DFT results

Task: estimate the r2SCAN+U result for the copper zinc platinum oxide CuZnPtO4 (Imma, orthorhombic).
Answer: mean Bader effective charge QB of Cu 1.22 e, mean Bader effective charge QB of Zn 1.34 e, mean Bader effective charge QB of Pt 1.61 e and mean Bader effective charge QB of O -1.04 e

Task: estimate the r²SCAN result for the niobium carbide Nb4C3 (R3m, rhombohedral).
Answer: mean Bader effective charge QB of Nb 1.37 e and mean Bader effective charge QB of C -1.83 e

Q: What does r2SCAN+U give for the scandium molybdenum oxide ScMoO4 (Pbcn, orthorhombic)?
A: The mean Bader effective charge QB of Sc is 2.15 e, the mean Bader effective charge QB of Mo is 2.69 e and the mean Bader effective charge QB of O is -1.21 e.

Q: What does r²SCAN give for Zr6RuRh5 intermetallic (Cmmm, orthorhombic)?
A: The mean Bader effective charge QB of Zr is 1.57 e, the mean Bader effective charge QB of Ru is -1.52 e and the mean Bader effective charge QB of Rh is -1.58 e.

Q: What does r²SCAN give for La2Cu3Au2 intermetallic (C2/m, monoclinic)?
A: The mean Bader effective charge QB of La is 1.58 e, the mean Bader effective charge QB of Cu is -0.30 e and the mean Bader effective charge QB of Au is -1.13 e.

Task: estimate the r2SCAN+rVV10 result for C12H19NO2 (Cc, monoclinic).
Answer: mean Bader effective charge QB of C 0.24 e, mean Bader effective charge QB of H 0.05 e, mean Bader effective charge QB of O -1.23 e and mean Bader effective charge QB of N -1.30 e

Q: What does r²SCAN give for Mg2Ir3Ga2 (R-3m)?
A: The mean Bader effective charge QB of Mg is 1.58 e, the mean Bader effective charge QB of Ir is -1.43 e and the mean Bader effective charge QB of Ga is 0.56 e.

Q: What does r2SCAN+U give for spinel CoRh2O4?
A: The mean Bader effective charge QB of Co is 1.37 e, the mean Bader effective charge QB of Rh is 1.36 e and the mean Bader effective charge QB of O is -1.02 e.

Q: What does r²SCAN give for Sc2(TeO3)3 (Pnma)?
A: The mean Bader effective charge QB of Sc is 2.15 e, the mean Bader effective charge QB of Te is 2.42 e and the mean Bader effective charge QB of O is -1.29 e.

Task: estimate the r2SCAN+rVV10 result for the silver lead chloride AgPb2Cl6 (P42/mnm, tetragonal).
Answer: mean Bader effective charge QB of Ag 0.79 e, mean Bader effective charge QB of Pb 1.37 e and mean Bader effective charge QB of Cl -0.59 e

Task: estimate the r2SCAN+rVV10 result for the barium aluminum sulfide Ba2AlS4 (P-1, triclinic).
Answer: mean Bader effective charge QB of Ba 1.49 e, mean Bader effective charge QB of Al 2.34 e and mean Bader effective charge QB of S -1.33 e

Task: estimate the r²SCAN result for Sr2MgSn8 intermetallic (P4/mmm, tetragonal).
Answer: mean Bader effective charge QB of Sr 1.31 e, mean Bader effective charge QB of Mg 1.54 e and mean Bader effective charge QB of Sn -0.52 e